Calculated properties

Task: estimate the r2SCAN meta-GGA result for the (011) surface of Au2ZrAl (Pmmn).
Answer: γ_surf 1.2 J m⁻²

Q: What does r2SCAN+U give for Mn2V3O8 (P63)?
A: The highest magnetic moment on any atom is 4.11 μB, the volume magnetization μ0M is 1.05 T and the magnetic energy difference ΔE = E_other − EFM (lowest-energy other order) is 2 meV per magnetic atom.

Task: estimate the PBEsol+DMFT at 600 K with a fixed double counting, paramagnetic result for hexagonal trinickel nitride.
Answer: paramagnetic DMFT band gap 0.0 eV, DFT+DMFT mass enhancement factor 1.51, Sommerfeld constant per formula unit calculated within DMFT 7.8 mJ/(mol K²), maximum instantaneous local moment along a single axis (DMFT) 1.07 μB and maximum single-axis long-lived local moment of the paramagnetic phase from DMFT 0.09 μB

Task: estimate the r2SCAN meta-GGA result for NiTiMg (P4/nmm, No. 129) (temperature: 300) (remark: without scattering by electrons; metallic, and in good metals electrons carry most of the heat; the lattice part leaves out scattering by electrons, so may be too high).
Answer: lattice thermal conductivity along the most conductive direction at 300 K (BTE, r2SCAN) 7.71 W/(m·K), average lattice thermal conductivity κL at 300 K without isotope scattering (Boltzmann transport equation, r2SCAN) 6.41 W/(m·K), lattice thermal conductivity κa at 300 K from r2SCAN BTE calculations 7.71 W/(m·K), κ_lat,b (300 K, BTE, r2SCAN) 7.71 W/(m·K) and κL along c at 300 K (r2SCAN-BTE) 2.84 W/(m·K)

Task: estimate the r2SCAN+rVV10 result for a (021) slab of zirconium chloride (P2/c, No. 13).
Answer: γ_surf 0.2 J m⁻²

Q: What does HSE06 hybrid DFT give for beta-trisilicon tetranitride?
A: The calculated Eg is 5.8 eV.
In the lab, Si3N4 (amorphous) shows a band gap of 5.0 eV (stoichiometric).

Q: What does GW (G0W0 from r2SCAN) give for andalusite-type Al2GeO5?
A: The calculated Eg is 7.2 eV.

Task: estimate the HSE06 hybrid DFT result for Ga6Ca5O14 (Cmc21, No. 36).
Answer: calculated Eg 4.9 eV

Task: estimate the r2SCAN+rVV10 result for MgAg2SiTe4 (I-42m, No. 121).
Answer: ΔHf -0.3 eV per atom

Q: What does r2SCAN meta-GGA give for a (131) slab of MnY2S4 (Cmc21, No. 36)?
A: The γ_surf is 0.7 J m⁻².

Q: What does r2SCAN meta-GGA give for ZnCd4S5 (I-4, No. 82)?
A: The high-frequency dielectric constant ε∞ (r2SCAN) is 5.50.

Q: What does PBEsol+DMFT at 600 K with a fixed double counting, paramagnetic give for Al3Co4Mn (Pmmm, No. 47)?
A: The paramagnetic DMFT band gap is 0.0 eV, the maximum instantaneous local moment along a single axis (DMFT) is 3.53 μB and the maximum single-axis long-lived local moment of the paramagnetic phase from DMFT is 3.33 μB.

Task: estimate the r2SCAN0 result for BaBe2(PO4)2 (P-3m1).
Answer: net spin moment 0.0 μB per atom

Task: estimate the r2SCAN meta-GGA result for AlGeS (R-3m, No. 166).
Answer: net spin moment 0.0 μB per atom

Q: What does r2SCAN+rVV10 give for a (01-15) slab of strontium orthovanadate (R-3m, No. 166)?
A: The γ_surf is 0.9 J m⁻².

Q: What does r2SCAN meta-GGA give for L10 NiPt (P4/mmm)?
A: The ΔHf is -0.1 eV per atom.
Experiment gives Pt0.5Ni0.5 (alloy, Fm-3m) a formation enthalpy of -9.264 kJ/mol (298 K, solid solution, from solid Pt and Ni).

Q: What does r2SCAN meta-GGA give for CuGeAsSe (Pca21, No. 29)?
A: The volume per atom is 22 Å³ per atom.

Task: estimate the r2SCAN meta-GGA result for GdCaO2 (R-3m, No. 166).
Answer: ΔHf -3.0 eV per atom

Q: What does HSE06 hybrid DFT give for AgLiF4 (C2/c, No. 15)?
A: The calculated Eg is 3.4 eV.

Task: estimate the r2SCAN meta-GGA result for niobium hemicarbide (Pbcn, No. 60).
Answer: calculated Eg 0.0 eV
When NbC0.5 (alloy, orthorhombic) is measured, the band gap is 0 eV (a metal, no gap).

Q: What does AFQMC on the volume (with the RPA's size correction) give for Ag2Sr5O8 (I4/mmm, No. 139)?
A: The AFQMC bulk modulus is 92.9 GPa, the V0 (AFQMC) is 14.86 Å³ per atom and the volume correction ΔV/V from AFQMC is -0.8 %.

Q: What does r2SCAN meta-GGA give for GaFe2Si (Fm-3m, No. 225)?
A: The volume per atom is 11 Å³ per atom.

Q: What does r2SCAN+rVV10 give for In2AgAsSe2 (I-4m2, No. 119)?
A: The ρ_calc is 5.68 g/cm³, the formation energy with respect to competing phases is 15 meV per atom and the crystal binding energy relative to isolated atoms is 3.26 eV per atom.

Task: estimate the PBEsol+DMFT at 600 K with a fixed double counting result for Fe11Si5 (Pm-3m, No. 221).
Answer: smaller of the magnetic-ion shares of the valence and conduction band edge states in DMFT, taken as 0 when no gap exists or a wide band sets it 0.00 % and DMFT lasting moment m averaged over the Fe sites 0.93 μB

Q: What does r2SCAN meta-GGA give for Zr4TaN4 (I4/m)?
A: The volume per atom is 13 Å³ per atom.

Task: estimate the r2SCAN meta-GGA result for Mn6LaGe6 (Cmmm, No. 65).
Answer: ρ_calc 6.95 g/cm³, formation energy with respect to competing phases 102 meV per atom, crystal binding energy relative to isolated atoms 3.83 eV per atom and N(EF) 0.35 per eV per atom

Q: What does HSE06 hybrid DFT give for yttrium pentaborate (P21/c, No. 14)?
A: The calculated smallest direct gap is 7.43 eV.

Task: estimate the HSE06 hybrid DFT result for Al4GaSb5 (Imm2, No. 44).
Answer: calculated Eg 1.6 eV
Experiment gives Al0.8Ga0.2Sb (alloy, F-43m) a band gap of 1.49 eV (300 K, cast ingot, p-type 8.6e17 to 2.8e18 cm-3, optical).

Q: What does r2SCAN meta-GGA give for Cu3NbO4 (I-42m)?
A: The ρ_calc is 5.84 g/cm³, the formation energy with respect to competing phases is 203 meV per atom and the crystal binding energy relative to isolated atoms is 5.02 eV per atom.

Q: What does r2SCAN meta-GGA give for Ruddlesden–Popper Sn2Ba3O7?
A: The net spin moment is 0.0 μB per atom.

Q: What does r2SCAN meta-GGA give for ScNaSe2 (R-3m, No. 166)?
A: The net spin moment is 0.0 μB per atom.

Q: What does r2SCAN+U+rVV10 give for nickel(III) oxide hydroxide (Cm, No. 8)?
A: The ρ_calc is 4.71 g/cm³ and the formation energy with respect to competing phases is 45 meV per atom.
As measured, NiO(OH) (β) has a density of 4.62 g/cm³ (powder, X-ray diffraction).